According to HSE06 on r2SCAN geometries, a Ga atom (neighbours O at 1.82, 1.82 and 1.91 Å; H at 1.56 Å; nearest metal In at 3.01 Å; 1.56 Å from the defect) at an O vacancy holding one H (charge +1; as H on metal; the missing O was bonded to 2 In, 1 Ga and 1 Zn; nearest metals Ga at 1.7 Å, In at 2.2 Å, In at 2.3 Å, Zn at 2.7 Å and Ga at 3.2 Å) in amorphous In-Ga-Zn oxide (In:Ga:Zn = 3:1:1) (remark: such values missed their lab check; a learned potential made the glass; includes a lasting rearrangement of the glass) has a quadrupole interaction constant C_Q of the ⁷¹Ga nucleus of 24.3 MHz and a η (EFG) of 0.46. At the PW6B95-D3(BJ)//ωB97X-D3(BJ) level, the exchange reaction RuHF4(g) + BH3(g) → RuH2F3(g) + BH2F(g) (remark: not checked against measurements; a species has a lower, rearranged form; a species is a high-lying doublet, not what would really form) shows a ΔH of reaction at 298 K of -61.4 kJ/mol. According to r2SCAN + Kubo-Greenwood on PBEsol geometries, tantalum atoms randomly occupying aluminum lattice sites in ruthenium aluminide (Pm-3m) (Al-site fraction 24%, overall site fraction 11.8/100, no phonons, direction-averaged) has a residual resistivity ρ_0 of 60.5 uOhm cm and a specific residual resistivity of the defects ρ_0/c of 5.1 μΩ cm per % of sites. According to PBEsol on HSE06 geometries, the antimony-tellurium pair (Sb_Si–Te_Si) in silicon (charge 0, spin 1/2, about C3v symmetry, nucleus: Si with 4 Si at 2.35 to 2.36 Å, 5.72 Å from the atom with the most spin, mean of 6 alike) (remark: the cell is far too small for this state) has a site spin magnetisation (Voronoi-cell integration) of 0.006 electrons. According to r2SCAN with half a core hole, an O atom (neighbours Ga at 1.86 Å (which has 5 O), Zn at 1.95 Å (4 O), Zn at 1.97 Å (4 O), Zn at 2.05 Å (4 O)) in amorphous ternary oxide containing gallium and zinc in a mole ratio of 1 to 2 (pristine structure from quench run 6, 1 eV line broadening, absolute energy scale set by the measured peak of ZnO) (remark: not checked against measurements; a learned potential made the glass) has a maximum cross-section σ_max of the 1st of 2 O K-edge absorption peaks of 2.03 Mb and a X-ray absorption cross-section σ at the 2nd of 2 O K-edge peaks of 0.79 Mb. According to r2SCAN+rVV10, antipolar orthorhombic (Pbca) Hf0.5Zr0.5O2 with La on 3.12% of the cation sites and H on 1.56% of the anion sites (stress-free, one quasi-random Zr16Hf15LaO63H cell) has an average Bader charge per La atom of 2.12 e, an average Bader charge per Hf atom of 2.72 e, an average Bader charge per Zr atom of 2.69 e, an average Bader charge per O atom of -1.35 e and an average Bader charge per H atom of -0.63 e. According to r2SCAN+rVV10 with HSE06 band edges, interstitial lithium (Li_i) in ZnMgSe2 (P-4m2) (ordered phase of the alloy) (remark: a lower state may be missing) has a highest stable defect charge state of 1 e and a lowest charge state that is stable of 0.00 e. At the DFT-r2SCAN level, the recoil ejection of SiO3 from the surface of originally bare β-Si3N4(10-10) where 2 N were replaced by 3 O at 6.0 per nm² (SiO3 kicked as a unit along the outward surface normal, shared ligands included, bound by 1 Si-O and 3 O-Si bonds, Si 2.42 Å below the topmost atom, 1.32 nm² supercell, T = 0 K) shows a Si–O distance (bond to the surface, before recoil) of 1.61 Å, a mean oxygen-silicon bond length to the surface before the kick of 1.63 Å, a mean Si-O bond length within the group before the kick of 1.63 Å, a sum of Bader charges over the group's atoms prior to recoil of -1.63 e, a Bader charge on the kicked Si atom before the kick of 3.24 e and a mean partial charge from Bader analysis on the oxygen attached to it before momentum transfer of -1.64 e. At the DFT-r2SCAN level, an O atom (bonded to 4 In; 3.98 Å from the defect) at interstitial H (charge +1; as a hydroxyl; nearest metals In at 2.6 Å, Ga at 2.6 Å, Ga at 2.7 Å, In at 2.9 Å and In at 2.9 Å) in amorphous In-Ga oxide (In:Ga = 3:1) (remark: such values missed their lab check; a learned potential made the glass) shows a ¹⁷O QCC (C_Q) of 3.23 MHz and a η (EFG) of 0.65. At the DD-r2SCAN level, La on Zr's site next to N on O's site in HfZrO4 (Pc) (an ordered alloy, in its lowest form at each charge) (remark: not checked against measurements) shows a relaxation volume of the defect with charge +1, electron chemical potential at the VBM of 17.3 Å3 and a relaxation volume ΔV_rel of the +1 charge state, Fermi energy at the conduction band edge of 19.5 Å3. According to DFT-r2SCAN, a Ga atom (with a share of the trapped electrons; neighbours O at 1.87, 1.89 and 1.92 Å; nearest metal Zn at 2.31 Å; 4.15 Å from the defect) at interstitial H (charge -1; as a hydroxyl; nearest metals Zn at 2.2 Å, Zn at 2.5 Å, Ga at 2.5 Å, Ga at 2.7 Å and Ga at 2.7 Å) in amorphous ternary oxide containing gallium and zinc in a mole ratio of 2 to 1 (remark: such values missed their lab check; a learned potential made the glass; the structure isn't a minimum in HSE06; metals trap two of the electrons; includes a lasting rearrangement of the glass) has a quadrupole interaction constant C_Q of the ⁷¹Ga nucleus of -33.2 MHz and a η (EFG) of 0.19. According to r2SCAN+rVV10, La- and Mo-codoped o-ZrO2 (Pca2₁), La at 6.25% and Mo at 3.12% of the cation sublattice (no applied stress, one quasirandom Zr29La2MoO64 supercell, single-domain homogeneous reversal, Pbcm-mediated, O crossing from one side of the cation planes to the other) (remark: this method missed its lab check; real films switch at far lower fields) has an intrinsic E_c from the steepest slope of the path (forward) of 13.4 MV/cm and a backward intrinsic coercive field (maximum-slope estimate from the switching path) of 13.2 MV/cm. At the LAK on r2SCAN geometries level, a Zn atom (bonded to 4 O; 3.49 Å from the defect) at an O vacancy (charge 0; the missing O was bonded to 1 Ga and 3 Zn; nearest metals Zn at 1.5 Å, Ga at 1.6 Å, Zn at 2.0 Å, Zn at 2.7 Å and Zn at 3.5 Å) in In-Ga-Zn oxide (amorphous, 1:3:6 metal atomic ratio) (remark: such values missed their lab check; a learned potential made the glass) shows a ⁶⁷Zn quadrupolar coupling constant C_Q of 24.7 MHz. At the DFT-r2SCAN level, a zinc vacancy (V_Zn) in zinc telluride (lowest-energy configuration for each charge state) (remark: not checked against measurements) shows a relaxation volume of the defect with charge -2, electron chemical potential at the VBM of -17.2 Å3, a relaxation volume ΔV_rel of the -2 charge state, Fermi energy at the conduction band edge of -49.5 Å3, a strain derivative of the defect formation energy, dE_f/dε, for biaxial tension in the (001) plane, q = -2, E_F at the VBM of 49 meV/% and a formation energy change per unit tensile strain under [110] uniaxial stress, q = -2, E_F at the valence band maximum of 24 meV/%. According to PBEsol ΔSCF on HSE06 geometries, a Si atom (bonded to 3 C at 1.90 to 1.95 Å and 1 Si at 2.51 Å; 1.9 Å from the defect's centre; 3.2 Å into the 4H-SiC from the interface at the Si face (0001) of 4H-SiC) at a C vacancy (charge -2; 1.3 Å into the 4H-SiC from the interface at the Si face (0001) of 4H-SiC) in a stack of 4H-SiC with SiO2 films on its polar faces (remark: atoms' shifts narrowly missed their lab check; one small model of the interface; the frozen core made Si's shifts 12% too large in test molecules) has a shift in the silicon 2p core-electron binding energy from its mean inside the pristine 4H-SiC of -1.69 eV, an initial-state contribution to the Si 2p core-level shift relative to the mean line position inside defect-free 4H-SiC of -1.41 eV and a screening term in ΔE_B(Si 2p), with the mean line inside the defect-free 4H-SiC taken as zero of -0.28 eV. At the B3LYP-D4/C-PCM with 12 explicit outer waters level, [Cr(CH3N5)(OH)2(H2O)3]+ (solvent: water) (octahedral, quartet, ligand bound by 1 ring N, protonated at ring N; ligand, in any protonation state: 5-aminotetrazolate) shows a ⟨r(Cr–N_ring)⟩ of 2.085 Å, an average Cr–O(hydroxide) bond length of 1.926 Å, a mean bond length ⟨Cr–O_w⟩ of 2.052 Å, a count of donated hydrogen bonds to outer-sphere water of 8 and a number of hydrogen bonds donated to the solute by outer-shell water molecules of 6.